Simulation summary

cubic LuCuAuIn [F-43m] by DFT (PBE) -> volume 19 Å³ per atom
hexagonal Ca4Sb2Se [P-6m2], Sn incorporated on the Sb sublattice (SnSb), doped with 25% tin by DFT (PBE) -> net spin moment of the cell 1 μB, largest spin moment on one atom 0.117 μB
rhombohedral GeSi7 [R3m], B incorporated on the Si sublattice (BSi) (site 6 of 7), site fraction 1/28 by DFT (PBE) -> substitution energy 0.9 eV
orthorhombic MgZn2HgSe4 [Pmm2] by DFT-LDA (remark: doubtful) -> hole mass (harmonic mean over directions) 0.541 m_e